{"formula": "Sc3GeS2", "sg": "P-3m1, no. 164", "case": "(11-20)-oriented surface, 3.7 Å film", "xc": "HSE12+SOC", "mean density of states in a window of roughly ±0.2 eV centred on EF [states/eV per atom]": 0.379}
{"formula": "PtAg", "sg": "P4/nmm, no. 129", "case": "(110)-oriented surface, 3.9 Å film", "xc": "mBEEF", "remark": "doubtful", "mean density of states in a window of roughly ±0.2 eV centred on EF [states/eV per atom]": 1.032}
{"formula": "RuCrO4", "sg": "Cmmm, no. 65", "case": "(010)-oriented surface, 9.6 Å film", "xc": "r²SCAN", "remark": "doubtful", "mean density of states in a window of roughly ±0.2 eV centred on EF [states/eV per atom]": 0.440, "spin polarization near EF [%]": 37.75, "maximum spin magnetic moment on a single atom [μ_B]": 2.097}
{"formula": "UPt2Sn", "sg": "P6_3/mmc, no. 194", "xc": "DFT-LDA", "mean density of states in a window of roughly ±0.2 eV centred on EF [states/eV per atom]": 1.636, "spin polarization near EF [%]": 40.83, "maximum spin magnetic moment on a single atom [μ_B]": 1.027}
{"formula": "La3In2Ga", "sg": "P-3m1", "case": "(10-10) surface, 18.8 Å film", "xc": "r²SCAN", "mean density of states in a window of roughly ±0.2 eV centred on EF [states/eV per atom]": 0.543}
{"formula": "Ti4AlSnC2", "sg": "P-6m2, no. 187", "case": "(11-20)-oriented surface, 6.2 Å film", "xc": "HSE12s", "mean density of states in a window of roughly ±0.2 eV centred on EF [states/eV per atom]": 0.553}
{"formula": "Ta7Mo", "sg": "I4/mmm, no. 139", "case": "(100)-oriented surface, 6.9 Å film", "xc": "r²SCAN", "remark": "doubtful", "mean density of states in a window of roughly ±0.2 eV centred on EF [states/eV per atom]": 1.138}
{"formula": "Nb2CoSi2", "sg": "C2/m", "case": "(010) surface, 5.5 Å film", "xc": "GGA-PBEsol", "mean density of states in a window of roughly ±0.2 eV centred on EF [states/eV per atom]": 1.048}